Relaxed structures from a DFT study of these cases:
- a 2-atom Pt cluster on θ-TaN(0001), with a full layer of NH in the places of the next N
- a single Pt adatom on θ-TaN(0001), with a full layer of NH in the places of the next N
- a 3-atom Pt cluster on θ-TaN(0001), with a full layer of NH in the places of the next N
- a 4-atom Pt cluster on θ-TaN(0001), with a full layer of NH in the places of the next N
- a 5-atom Pt cluster on θ-TaN(0001), with a full layer of NH in the places of the next N
- a 6-atom Pt cluster on θ-TaN(0001), with a full layer of NH in the places of the next N

They can include metastable forms and reference structures, such as a clean host or a free molecule. Learned potentials proposed many of the starting structures, and made any amorphous part.

A slab (H12N48Pt3Ta48, net moment 3.5 μB), relaxed in r2SCAN+rVV10 with the first 36 atoms held:
111
Lattice="10.1499 0 0 -5.0749 8.79 0 0 0 29.4" pbc="T T F"
Ta 0 0 2
Ta 5.075 0 2
Ta 2.537 1.465 2
Ta 7.612 1.465 2
Ta 0 2.93 2
Ta 5.075 2.93 2
Ta -2.538 4.395 2
Ta 2.537 4.395 2
Ta 0 5.86 2
Ta 5.075 5.86 2
Ta -2.538 7.325 2
Ta 2.537 7.325 2
N 3.383 0 3.44
N 8.458 0 3.44
N 0.846 1.465 3.44
N 5.921 1.465 3.44
N -1.692 2.93 3.44
N 3.383 2.93 3.44
N 0.846 4.395 3.44
N 5.921 4.395 3.44
N -1.692 5.86 3.44
N 3.383 5.86 3.44
N -4.229 7.325 3.44
N 0.846 7.325 3.44
Ta 0 0 4.88
Ta 5.075 0 4.88
Ta 2.537 1.465 4.88
Ta 7.612 1.465 4.88
Ta 0 2.93 4.88
Ta 5.075 2.93 4.88
Ta -2.538 4.395 4.88
Ta 2.537 4.395 4.88
Ta 0 5.86 4.88
Ta 5.075 5.86 4.88
Ta -2.538 7.325 4.88
Ta 2.537 7.325 4.88
N 3.383 0.001 6.316
N 8.458 0.001 6.318
N 0.846 1.465 6.318
N 5.922 1.464 6.316
N -1.691 2.928 6.316
N 3.382 2.929 6.316
N 0.845 4.394 6.316
N 5.921 4.393 6.314
N -1.691 5.86 6.315
N 3.381 5.86 6.314
N -4.229 7.327 6.314
N 0.845 7.326 6.316
Ta 0 0.002 7.77
Ta 5.074 0.002 7.773
Ta 2.539 1.465 7.772
Ta 7.612 1.465 7.773
Ta 0.001 2.929 7.773
Ta 5.074 2.928 7.768
Ta -2.537 4.394 7.762
Ta 2.536 4.394 7.769
Ta 0 5.861 7.768
Ta 5.073 5.86 7.761
Ta -2.538 7.327 7.767
Ta 2.535 7.326 7.768
N 8.459 0.004 9.175
N 0.842 1.468 9.178
N 5.924 1.462 9.181
N -1.686 2.926 9.175
N 3.384 2.934 9.175
N 0.846 4.392 9.179
N 5.916 4.401 9.156
N -1.697 5.867 9.156
N 3.385 5.856 9.16
N 0.842 7.327 9.174
N 5.921 7.319 9.17
N -1.689 8.785 9.178
Ta -0.003 0.013 10.643
Ta 5.066 0.003 10.648
Ta 2.556 1.477 10.646
Ta 5.056 2.927 10.64
Ta 2.546 4.392 10.647
Ta 7.602 4.407 10.624
Ta 5.074 5.839 10.624
Ta -0.012 5.88 10.641
Ta -2.532 7.305 10.646
Ta 2.526 7.33 10.638
Ta 7.631 1.456 10.66
Ta 0.011 2.914 10.654
N 5.935 4.374 11.828
N -1.684 5.834 11.837
N 3.376 5.882 11.834
N 5.906 7.324 11.844
N 0.861 1.448 11.867
N 5.934 1.473 11.871
N 3.379 2.932 11.867
N -1.697 2.953 11.858
N 0.832 4.412 11.865
N 0.853 7.321 11.863
N -1.711 8.786 11.869
N 3.392 8.762 11.862
H 0.835 1.409 12.879
H 5.952 1.513 12.884
H 3.4 2.982 12.879
H -1.758 3.124 12.873
H 0.816 4.452 12.88
H 5.988 4.489 12.865
H -1.706 5.68 12.892
H 3.502 5.945 12.9
H 5.855 7.233 12.866
H 0.881 7.258 12.875
H -1.752 8.733 12.881
H 3.432 8.666 12.875
Pt -1.766 4.792 14.791
Pt 6.157 5.548 14.784
Pt 3.959 6.387 14.832

A slab (H12N48Pt3Ta48, net moment 3.1 μB), relaxed in RPBE with the first 36 atoms held:
111
Lattice="10.1499 0 0 -5.0749 8.79 0 0 0 29.4" pbc="T T F"
Ta 0 0 2
Ta 5.075 0 2
Ta 2.537 1.465 2
Ta 7.612 1.465 2
Ta 0 2.93 2
Ta 5.075 2.93 2
Ta -2.538 4.395 2
Ta 2.537 4.395 2
Ta 0 5.86 2
Ta 5.075 5.86 2
Ta -2.538 7.325 2
Ta 2.537 7.325 2
N 3.383 0 3.44
N 8.458 0 3.44
N 0.846 1.465 3.44
N 5.921 1.465 3.44
N -1.692 2.93 3.44
N 3.383 2.93 3.44
N 0.846 4.395 3.44
N 5.921 4.395 3.44
N -1.692 5.86 3.44
N 3.383 5.86 3.44
N -4.229 7.325 3.44
N 0.846 7.325 3.44
Ta 0 0 4.88
Ta 5.075 0 4.88
Ta 2.537 1.465 4.88
Ta 7.612 1.465 4.88
Ta 0 2.93 4.88
Ta 5.075 2.93 4.88
Ta -2.538 4.395 4.88
Ta 2.537 4.395 4.88
Ta 0 5.86 4.88
Ta 5.075 5.86 4.88
Ta -2.538 7.325 4.88
Ta 2.537 7.325 4.88
N 3.383 0.001 6.337
N 8.459 0 6.336
N 0.847 1.465 6.337
N 5.921 1.464 6.336
N -1.691 2.929 6.335
N 3.382 2.93 6.336
N 0.845 4.396 6.336
N 5.92 4.394 6.334
N -1.691 5.861 6.335
N 3.381 5.86 6.335
N -4.229 7.326 6.335
N 0.845 7.326 6.337
Ta 0.001 0.001 7.816
Ta 5.075 0 7.816
Ta 2.538 1.465 7.816
Ta 7.613 1.464 7.815
Ta 0.001 2.93 7.815
Ta 5.074 2.929 7.813
Ta -2.537 4.395 7.809
Ta 2.536 4.395 7.815
Ta 0 5.862 7.815
Ta 5.074 5.861 7.81
Ta -2.537 7.326 7.815
Ta 2.537 7.326 7.815
N 8.46 0 9.242
N 0.845 1.466 9.242
N 5.924 1.467 9.239
N -1.692 2.931 9.235
N 3.383 2.934 9.239
N 0.844 4.397 9.242
N 5.92 4.394 9.23
N -1.693 5.859 9.238
N 3.384 5.86 9.234
N 0.847 7.325 9.242
N 5.92 7.324 9.238
N -1.693 8.789 9.241
Ta 0.006 0.001 10.73
Ta 5.074 0.001 10.731
Ta 2.538 1.464 10.731
Ta 7.617 1.466 10.732
Ta -0.004 2.931 10.732
Ta 5.073 2.928 10.724
Ta 2.536 4.399 10.732
Ta 7.611 4.392 10.712
Ta -0.002 5.866 10.73
Ta 5.072 5.858 10.712
Ta -2.535 7.329 10.731
Ta 2.54 7.323 10.732
N 5.92 4.393 11.947
N 3.385 0.004 11.982
N 0.849 1.467 11.981
N 5.922 1.463 11.978
N -1.692 2.932 11.967
N 3.38 2.93 11.978
N 0.839 4.395 11.98
N -1.697 5.854 11.97
N 3.384 5.86 11.967
N 0.845 7.329 11.981
N 5.918 7.317 11.971
N 3.386 8.785 11.98
H 0.829 1.471 12.999
H 5.947 1.506 12.996
H 3.405 2.974 12.996
H 8.4 3.021 13.005
H 0.831 4.392 12.999
H 5.943 4.435 12.985
H -1.739 5.765 12.988
H 3.489 5.855 13.005
H 5.863 7.236 12.989
H 0.86 7.314 12.999
H -1.696 8.783 13
H 3.388 8.775 12.999
Pt 6.152 4.81 15.315
Pt -1.93 3.647 15.366
Pt 4.102 6.001 15.366

A slab (H12N48Pt3Ta48, net moment 2.2 μB), relaxed in r2SCAN+rVV10 with the first 36 atoms held:
111
Lattice="10.1499 0 0 -5.0749 8.79 0 0 0 29.4" pbc="T T F"
Ta 0 0 2
Ta 5.075 0 2
Ta 2.537 1.465 2
Ta 7.612 1.465 2
Ta 0 2.93 2
Ta 5.075 2.93 2
Ta -2.538 4.395 2
Ta 2.537 4.395 2
Ta 0 5.86 2
Ta 5.075 5.86 2
Ta -2.538 7.325 2
Ta 2.537 7.325 2
N 3.383 0 3.44
N 8.458 0 3.44
N 0.846 1.465 3.44
N 5.921 1.465 3.44
N -1.692 2.93 3.44
N 3.383 2.93 3.44
N 0.846 4.395 3.44
N 5.921 4.395 3.44
N -1.692 5.86 3.44
N 3.383 5.86 3.44
N -4.229 7.325 3.44
N 0.846 7.325 3.44
Ta 0 0 4.88
Ta 5.075 0 4.88
Ta 2.537 1.465 4.88
Ta 7.612 1.465 4.88
Ta 0 2.93 4.88
Ta 5.075 2.93 4.88
Ta -2.538 4.395 4.88
Ta 2.537 4.395 4.88
Ta 0 5.86 4.88
Ta 5.075 5.86 4.88
Ta -2.538 7.325 4.88
Ta 2.537 7.325 4.88
N 3.382 -0.001 6.315
N 8.459 0 6.315
N 0.846 1.464 6.315
N 5.921 1.463 6.314
N -1.692 2.93 6.314
N 3.383 2.93 6.314
N 0.846 4.395 6.313
N 5.921 4.396 6.315
N -1.694 5.86 6.315
N 3.384 5.861 6.316
N -4.229 7.326 6.316
N 0.846 7.326 6.315
Ta 5.071 0.002 7.77
Ta 2.537 1.468 7.768
Ta 7.612 1.465 7.769
Ta 0.001 2.93 7.769
Ta 5.075 2.929 7.767
Ta -2.534 4.392 7.769
Ta 2.537 4.396 7.769
Ta -0.001 5.859 7.767
Ta 5.076 5.856 7.769
Ta -2.538 7.324 7.77
Ta 2.532 7.323 7.768
Ta 5.072 8.789 7.77
N 3.379 0.007 9.176
N 0.843 1.467 9.176
N 5.916 1.469 9.173
N -1.683 2.927 9.174
N 3.38 2.946 9.181
N 0.862 4.4 9.183
N 5.923 4.386 9.173
N 3.375 5.845 9.191
N -1.687 5.859 9.174
N 0.836 7.321 9.173
N 5.92 7.318 9.175
N 3.378 8.788 9.173
Ta 5.061 0.003 10.648
Ta 10.132 0.012 10.642
Ta 2.544 1.483 10.636
Ta 7.607 1.465 10.639
Ta 0.001 2.934 10.636
Ta 5.092 2.929 10.631
Ta -2.526 4.383 10.648
Ta 5.096 5.837 10.636
Ta -0.008 5.868 10.632
Ta -2.527 7.308 10.641
Ta 2.502 7.326 10.635
Ta 2.549 4.407 10.675
N 0.846 1.435 11.849
N 3.444 5.966 11.85
N 5.917 1.455 11.881
N 8.455 2.913 11.874
N 5.925 4.397 11.877
N -1.698 5.855 11.88
N -4.23 7.341 11.859
N 0.84 7.328 11.877
N -1.716 8.784 11.869
N 3.383 8.786 11.863
N 3.339 2.886 11.965
N 0.834 4.319 11.97
H 4.099 2.672 12.627
H 0.283 4.89 12.627
H 3.315 0.03 12.881
H 0.892 1.48 12.862
H 5.978 1.451 12.893
H -1.652 2.902 12.886
H 5.86 4.438 12.89
H -1.742 5.919 12.89
H 3.471 6.006 12.867
H 0.911 7.302 12.89
H 5.894 7.35 12.872
H 3.41 8.745 12.874
Pt 2.29 3.958 13.47
Pt 3.675 3.926 15.514
Pt 1.584 5.176 15.499

A slab (H12N48Pt3Ta48), relaxed in RPBE with the first 36 atoms held:
111
Lattice="10.1499 0 0 -5.0749 8.79 0 0 0 29.4" pbc="T T F"
Ta 0 0 2
Ta 5.075 0 2
Ta 2.537 1.465 2
Ta 7.612 1.465 2
Ta 0 2.93 2
Ta 5.075 2.93 2
Ta -2.538 4.395 2
Ta 2.537 4.395 2
Ta 0 5.86 2
Ta 5.075 5.86 2
Ta -2.538 7.325 2
Ta 2.537 7.325 2
N 3.383 0 3.44
N 8.458 0 3.44
N 0.846 1.465 3.44
N 5.921 1.465 3.44
N -1.692 2.93 3.44
N 3.383 2.93 3.44
N 0.846 4.395 3.44
N 5.921 4.395 3.44
N -1.692 5.86 3.44
N 3.383 5.86 3.44
N -4.229 7.325 3.44
N 0.846 7.325 3.44
Ta 0 0 4.88
Ta 5.075 0 4.88
Ta 2.537 1.465 4.88
Ta 7.612 1.465 4.88
Ta 0 2.93 4.88
Ta 5.075 2.93 4.88
Ta -2.538 4.395 4.88
Ta 2.537 4.395 4.88
Ta 0 5.86 4.88
Ta 5.075 5.86 4.88
Ta -2.538 7.325 4.88
Ta 2.537 7.325 4.88
N 3.383 0 6.336
N 8.457 0 6.335
N 0.846 1.465 6.336
N 5.921 1.464 6.336
N -1.692 2.93 6.336
N 3.383 2.93 6.336
N 0.846 4.395 6.336
N 5.921 4.396 6.337
N -1.693 5.86 6.336
N 3.383 5.861 6.337
N -4.229 7.325 6.335
N 0.846 7.326 6.337
Ta 5.071 0.002 7.814
Ta 2.536 1.467 7.814
Ta 7.613 1.464 7.813
Ta 0.002 2.929 7.814
Ta 5.074 2.93 7.813
Ta -2.534 4.393 7.814
Ta 2.538 4.396 7.817
Ta 0 5.86 7.813
Ta 5.075 5.857 7.813
Ta -2.539 7.325 7.813
Ta 2.535 7.324 7.813
Ta 5.073 8.787 7.813
N 3.376 0.007 9.24
N 0.847 1.467 9.239
N 5.915 1.473 9.239
N -1.682 2.928 9.24
N 5.926 4.385 9.241
N -1.682 5.86 9.239
N 0.834 7.325 9.241
N 5.919 7.318 9.238
N 3.377 8.785 9.238
N 3.379 2.946 9.251
N 0.862 4.4 9.251
N 3.375 5.845 9.259
Ta 5.064 0.012 10.735
Ta 2.533 1.466 10.726
Ta 7.613 1.465 10.724
Ta 0.002 2.926 10.726
Ta 5.089 2.935 10.72
Ta -2.522 4.392 10.735
Ta 5.086 5.843 10.722
Ta -0.003 5.875 10.72
Ta -2.538 7.325 10.724
Ta 2.517 7.326 10.722
Ta 5.073 8.787 10.725
Ta 2.541 4.401 10.768
N 8.454 0.006 11.976
N 0.828 1.435 11.965
N 5.921 1.462 11.993
N 8.45 2.919 11.983
N 5.928 4.4 11.987
N -1.694 5.859 11.993
N 3.434 5.948 11.969
N -4.223 7.325 11.976
N 0.846 7.334 11.987
N -1.698 8.777 11.983
N 3.312 2.887 12.102
N 0.844 4.312 12.102
H 4.099 2.668 12.736
H 0.261 4.883 12.737
H 3.347 0.007 13.001
H 0.869 1.506 12.981
H 5.99 1.45 13.009
H -1.668 2.902 13.001
H 5.907 4.427 13.005
H -1.739 5.912 13.009
H 3.44 5.959 12.99
H 0.881 7.329 13.005
H 5.906 7.321 12.993
H 3.387 8.776 12.993
Pt 2.246 3.89 13.687
Pt 3.482 3.569 15.86
Pt 1.351 4.799 15.86

A slab (H12N48Pt4Ta48, net moment 1.9 μB), relaxed in PBEsol with the first 36 atoms held:
112
Lattice="10.1499 0 0 -5.0749 8.79 0 0 0 29.4" pbc="T T F"
Ta 0 0 2
Ta 5.075 0 2
Ta 2.537 1.465 2
Ta 7.612 1.465 2
Ta 0 2.93 2
Ta 5.075 2.93 2
Ta -2.538 4.395 2
Ta 2.537 4.395 2
Ta 0 5.86 2
Ta 5.075 5.86 2
Ta -2.538 7.325 2
Ta 2.537 7.325 2
N 3.383 0 3.44
N 8.458 0 3.44
N 0.846 1.465 3.44
N 5.921 1.465 3.44
N -1.692 2.93 3.44
N 3.383 2.93 3.44
N 0.846 4.395 3.44
N 5.921 4.395 3.44
N -1.692 5.86 3.44
N 3.383 5.86 3.44
N -4.229 7.325 3.44
N 0.846 7.325 3.44
Ta 0 0 4.88
Ta 5.075 0 4.88
Ta 2.537 1.465 4.88
Ta 7.612 1.465 4.88
Ta 0 2.93 4.88
Ta 5.075 2.93 4.88
Ta -2.538 4.395 4.88
Ta 2.537 4.395 4.88
Ta 0 5.86 4.88
Ta 5.075 5.86 4.88
Ta -2.538 7.325 4.88
Ta 2.537 7.325 4.88
N 3.382 0.001 6.307
N 8.458 0.001 6.309
N 0.845 1.464 6.309
N 5.921 1.467 6.309
N 3.384 2.93 6.309
N 8.457 2.929 6.309
N 0.847 4.393 6.307
N 5.919 4.395 6.31
N -1.694 5.859 6.307
N 3.384 5.86 6.309
N 0.848 7.326 6.307
N 5.918 7.325 6.309
Ta -0.001 0 7.761
Ta 5.075 0.001 7.754
Ta 2.537 1.466 7.758
Ta 7.612 1.465 7.761
Ta -0.001 2.929 7.758
Ta 5.075 2.931 7.761
Ta 2.538 4.395 7.758
Ta 7.611 4.394 7.757
Ta 0 5.859 7.751
Ta 5.074 5.861 7.761
Ta -2.539 7.325 7.754
Ta 2.538 7.325 7.757
N 0.845 4.396 9.146
N -1.689 5.861 9.143
N 0.843 7.323 9.143
N -1.691 8.789 9.143
N 8.457 0 9.16
N 0.846 1.466 9.158
N 5.918 1.463 9.156
N -1.691 2.932 9.156
N 3.382 2.93 9.158
N 5.921 4.396 9.16
N 3.381 5.86 9.155
N -4.227 7.326 9.156
Ta 10.148 -0.001 10.623
Ta 2.538 1.464 10.62
Ta 7.608 1.465 10.623
Ta -0.002 2.934 10.619
Ta 5.076 2.931 10.623
Ta -2.536 4.395 10.613
Ta 2.535 4.398 10.619
Ta 0.001 5.858 10.604
Ta 5.076 5.864 10.623
Ta -2.53 7.326 10.608
Ta 2.537 7.323 10.613
Ta -0.005 8.784 10.608
N 3.379 0.007 11.815
N 8.455 0 11.845
N 0.847 1.464 11.843
N 5.918 1.462 11.841
N 3.383 2.928 11.842
N 8.455 2.927 11.84
N 0.85 4.389 11.816
N 5.922 4.397 11.845
N -1.702 5.857 11.808
N 3.387 5.861 11.84
N -4.226 7.325 11.841
N 0.853 7.332 11.808
H 5.864 1.372 12.861
H 0.871 1.489 12.865
H 3.35 2.92 12.865
H -1.656 2.983 12.862
H 5.951 4.403 12.867
H 0.802 4.475 12.903
H -1.645 5.896 12.883
H 3.317 5.856 12.862
H -4.124 7.328 12.861
H 0.798 7.305 12.882
H -1.647 8.723 12.9
H 3.358 8.766 12.866
Pt 0.677 4.702 14.889
Pt -1.476 5.997 14.916
Pt 0.653 7.216 14.921
Pt -1.501 8.511 14.901

A slab (H12N48Pt4Ta48, net moment 2 μB), relaxed in PBEsol with the first 36 atoms held:
112
Lattice="10.1499 0 0 -5.0749 8.79 0 0 0 29.4" pbc="T T F"
Ta 0 0 2
Ta 5.075 0 2
Ta 2.537 1.465 2
Ta 7.612 1.465 2
Ta 0 2.93 2
Ta 5.075 2.93 2
Ta -2.538 4.395 2
Ta 2.537 4.395 2
Ta 0 5.86 2
Ta 5.075 5.86 2
Ta -2.538 7.325 2
Ta 2.537 7.325 2
N 3.383 0 3.44
N 8.458 0 3.44
N 0.846 1.465 3.44
N 5.921 1.465 3.44
N -1.692 2.93 3.44
N 3.383 2.93 3.44
N 0.846 4.395 3.44
N 5.921 4.395 3.44
N -1.692 5.86 3.44
N 3.383 5.86 3.44
N -4.229 7.325 3.44
N 0.846 7.325 3.44
Ta 0 0 4.88
Ta 5.075 0 4.88
Ta 2.537 1.465 4.88
Ta 7.612 1.465 4.88
Ta 0 2.93 4.88
Ta 5.075 2.93 4.88
Ta -2.538 4.395 4.88
Ta 2.537 4.395 4.88
Ta 0 5.86 4.88
Ta 5.075 5.86 4.88
Ta -2.538 7.325 4.88
Ta 2.537 7.325 4.88
N 8.457 0.001 6.309
N 0.844 1.464 6.307
N 5.921 1.464 6.309
N 3.385 2.93 6.306
N 8.456 2.93 6.309
N 0.844 4.396 6.307
N 5.922 4.396 6.309
N -1.693 5.86 6.31
N 3.384 5.862 6.307
N -4.228 7.326 6.309
N 0.845 7.325 6.31
N -1.691 8.788 6.308
Ta 10.149 -0.001 7.758
Ta 2.537 1.464 7.752
Ta 7.612 1.464 7.761
Ta -0.002 2.93 7.754
Ta 5.076 2.93 7.756
Ta -2.537 4.395 7.761
Ta 2.537 4.396 7.751
Ta -0.001 5.86 7.758
Ta 5.076 5.861 7.757
Ta -2.537 7.324 7.761
Ta 2.536 7.326 7.758
Ta 0 8.789 7.761
N 0.846 1.466 9.144
N 3.382 2.933 9.142
N 0.848 4.393 9.144
N 3.383 5.859 9.146
N 3.38 0.003 9.155
N 5.918 1.465 9.158
N -1.69 2.929 9.157
N 5.919 4.396 9.155
N -1.691 5.859 9.161
N -4.229 7.326 9.157
N 0.846 7.323 9.158
N 3.383 8.789 9.158
Ta -0.001 0 10.618
Ta 2.533 1.473 10.602
Ta 7.609 1.464 10.623
Ta 0.006 2.928 10.611
Ta 5.077 2.933 10.608
Ta -2.535 4.392 10.624
Ta 2.538 4.398 10.605
Ta 0.002 5.857 10.619
Ta 5.074 5.859 10.619
Ta -2.535 7.326 10.623
Ta 2.534 7.318 10.622
Ta -0.006 8.789 10.624
N 3.379 0.007 11.84
N 8.458 0.001 11.843
N 0.843 1.457 11.815
N 5.915 1.466 11.843
N -1.691 2.927 11.841
N 3.392 2.924 11.802
N 0.839 4.394 11.813
N 5.924 4.394 11.839
N -1.692 5.859 11.847
N 3.392 5.866 11.817
N -4.226 7.331 11.842
N 0.841 7.329 11.843
H 3.305 0.12 12.859
H 0.951 1.479 12.891
H 5.874 1.498 12.865
H -1.608 2.923 12.861
H 3.376 2.923 12.873
H 0.933 4.315 12.887
H 5.839 4.395 12.86
H 3.364 5.741 12.906
H -1.674 5.863 12.868
H 0.868 7.293 12.864
H 5.9 7.348 12.865
H 3.41 8.772 12.864
Pt 1.335 1.481 14.908
Pt 3.408 2.897 14.941
Pt 1.208 3.992 14.87
Pt 3.284 5.409 14.859

A slab (H12N48Pt4Ta48), relaxed in PBEsol with the first 36 atoms held:
112
Lattice="10.1499 0 0 -5.0749 8.79 0 0 0 29.4" pbc="T T F"
Ta 0 0 2
Ta 5.075 0 2
Ta 2.537 1.465 2
Ta 7.612 1.465 2
Ta 0 2.93 2
Ta 5.075 2.93 2
Ta -2.538 4.395 2
Ta 2.537 4.395 2
Ta 0 5.86 2
Ta 5.075 5.86 2
Ta -2.538 7.325 2
Ta 2.537 7.325 2
N 3.383 0 3.44
N 8.458 0 3.44
N 0.846 1.465 3.44
N 5.921 1.465 3.44
N -1.692 2.93 3.44
N 3.383 2.93 3.44
N 0.846 4.395 3.44
N 5.921 4.395 3.44
N -1.692 5.86 3.44
N 3.383 5.86 3.44
N -4.229 7.325 3.44
N 0.846 7.325 3.44
Ta 0 0 4.88
Ta 5.075 0 4.88
Ta 2.537 1.465 4.88
Ta 7.612 1.465 4.88
Ta 0 2.93 4.88
Ta 5.075 2.93 4.88
Ta -2.538 4.395 4.88
Ta 2.537 4.395 4.88
Ta 0 5.86 4.88
Ta 5.075 5.86 4.88
Ta -2.538 7.325 4.88
Ta 2.537 7.325 4.88
N 3.383 0 6.308
N 8.459 0.001 6.311
N 0.845 1.465 6.31
N 5.922 1.466 6.31
N -1.692 2.929 6.31
N 3.382 2.931 6.309
N 0.845 4.393 6.309
N 5.921 4.396 6.308
N -1.693 5.859 6.309
N 3.383 5.859 6.309
N -4.229 7.325 6.309
N 0.846 7.325 6.308
Ta 5.077 0.001 7.757
Ta 2.538 1.463 7.757
Ta 7.612 1.459 7.762
Ta -0.003 2.928 7.758
Ta 5.07 2.93 7.752
Ta 2.532 4.397 7.758
Ta 7.61 4.392 7.759
Ta -0.003 5.859 7.755
Ta 5.074 5.861 7.756
Ta -2.534 7.325 7.757
Ta 2.536 7.326 7.758
Ta -5.072 8.788 7.757
N 3.406 0.004 9.17
N 0.858 1.457 9.161
N 5.922 1.451 9.171
N 3.366 2.926 9.152
N 8.453 2.914 9.167
N 0.837 4.393 9.155
N 5.913 4.4 9.152
N -1.696 5.862 9.155
N 3.374 5.871 9.16
N -4.22 7.33 9.158
N 0.844 7.338 9.165
N 3.39 8.782 9.159
Ta 5.1 0.005 10.642
Ta 7.637 1.445 10.639
Ta 2.537 1.471 10.617
Ta -0.004 2.923 10.618
Ta 5.045 2.951 10.588
Ta 2.521 4.403 10.627
Ta 7.605 4.397 10.622
Ta -0.017 5.846 10.602
Ta 5.071 5.869 10.613
Ta -2.531 7.325 10.616
Ta 2.552 7.327 10.613
Ta -5.047 8.785 10.619
N 5.939 1.61 11.794
N 3.384 2.942 11.844
N 0.839 4.381 11.844
N 5.912 4.404 11.836
N -1.704 5.84 11.831
N 0.853 1.468 11.864
N -1.684 2.948 11.85
N 3.379 5.853 11.852
N 0.771 7.24 11.912
N 5.92 7.31 11.853
N -1.68 8.7 11.973
N 3.37 8.783 11.973
H 2.826 0.525 12.605
H 1.509 7.029 12.629
H 4.263 8.723 12.553
H 5.974 1.694 12.823
H -1.641 5.925 12.848
H 0.828 1.542 12.885
H 3.472 2.916 12.866
H 8.433 2.896 12.872
H 0.806 4.409 12.864
H 5.898 4.367 12.856
H 3.423 5.898 12.874
H -4.159 7.273 12.873
Pt -0.191 8.434 13.411
Pt 7.468 0.086 13.792
Pt 4.025 0.968 15.342
Pt 0.959 8.414 15.704

A slab (H12N48Pt4Ta48, net moment 1 μB), relaxed in PBEsol with the first 36 atoms held:
112
Lattice="10.1499 0 0 -5.0749 8.79 0 0 0 29.4" pbc="T T F"
Ta 0 0 2
Ta 5.075 0 2
Ta 2.537 1.465 2
Ta 7.612 1.465 2
Ta 0 2.93 2
Ta 5.075 2.93 2
Ta -2.538 4.395 2
Ta 2.537 4.395 2
Ta 0 5.86 2
Ta 5.075 5.86 2
Ta -2.538 7.325 2
Ta 2.537 7.325 2
N 3.383 0 3.44
N 8.458 0 3.44
N 0.846 1.465 3.44
N 5.921 1.465 3.44
N -1.692 2.93 3.44
N 3.383 2.93 3.44
N 0.846 4.395 3.44
N 5.921 4.395 3.44
N -1.692 5.86 3.44
N 3.383 5.86 3.44
N -4.229 7.325 3.44
N 0.846 7.325 3.44
Ta 0 0 4.88
Ta 5.075 0 4.88
Ta 2.537 1.465 4.88
Ta 7.612 1.465 4.88
Ta 0 2.93 4.88
Ta 5.075 2.93 4.88
Ta -2.538 4.395 4.88
Ta 2.537 4.395 4.88
Ta 0 5.86 4.88
Ta 5.075 5.86 4.88
Ta -2.538 7.325 4.88
Ta 2.537 7.325 4.88
N 3.383 0 6.311
N 8.458 0.001 6.308
N 0.846 1.465 6.309
N 5.92 1.465 6.31
N -1.689 2.928 6.309
N 3.383 2.929 6.31
N 0.846 4.396 6.31
N 5.92 4.395 6.309
N -1.691 5.861 6.309
N 3.382 5.86 6.309
N 0.844 7.326 6.308
N 5.919 7.324 6.31
Ta 5.071 0.004 7.757
Ta 2.535 1.464 7.758
Ta 7.611 1.471 7.756
Ta 0.005 2.931 7.757
Ta 5.071 2.931 7.757
Ta -2.538 4.398 7.751
Ta 2.54 4.397 7.76
Ta 0.005 5.864 7.757
Ta 5.072 5.857 7.76
Ta -2.543 7.323 7.76
Ta 2.537 7.33 7.753
Ta 5.073 8.788 7.758
N 8.463 0.008 9.15
N -1.683 2.941 9.146
N 0.851 1.457 9.16
N 5.908 1.48 9.168
N 3.383 2.924 9.171
N 0.864 4.399 9.162
N 5.912 4.399 9.175
N -1.691 5.863 9.157
N 3.393 5.86 9.168
N 0.842 7.332 9.151
N 5.908 7.302 9.175
N -1.711 8.781 9.162
Ta 5.054 0.002 10.613
Ta 10.142 0 10.617
Ta 2.528 1.435 10.622
Ta 7.614 1.485 10.618
Ta 0.024 2.934 10.619
Ta 5.055 2.908 10.635
Ta -2.497 4.393 10.592
Ta 2.545 4.394 10.62
Ta 5.063 5.839 10.641
Ta 0.013 5.867 10.622
Ta -2.547 7.309 10.623
Ta 2.524 7.363 10.599
N 8.445 0.034 11.829
N 5.953 1.405 11.845
N -1.664 2.925 11.84
N 5.977 4.344 11.85
N -1.687 5.85 11.849
N 0.829 7.34 11.839
N 0.841 1.476 11.858
N 0.847 4.409 11.861
N 3.308 6.013 11.943
N -1.697 8.772 11.867
N 3.386 2.985 11.977
N 5.833 7.376 11.987
H 2.79 2.401 12.603
H 2.679 5.538 12.625
H -3.547 7.627 12.641
H 6.629 4.569 12.658
H 3.416 8.704 12.846
H 0.75 1.407 12.874
H 5.956 1.416 12.871
H 8.445 2.943 12.862
H 0.822 4.366 12.883
H -1.7 5.808 12.875
H 0.879 7.349 12.859
H -1.6 8.777 12.885
Pt 4.746 3.648 13.438
Pt 4.741 6.305 13.46
Pt 6.202 4.98 15.08
Pt 3.66 4.917 15.318
